DFT results

r2SCAN meta-GGA run on Lu6Zr13N20 (space group R-3m), (0001) surface finished: work function = 7.17 eV